| compound | case | method | remark | surface energy [J/m2] |
|---|---|---|---|---|
| c-boron nitride(110) | film 5.1 angstroms in thickness | r²SCAN | doubtful: it includes the strain energy of another functional's geometry | 2.84 |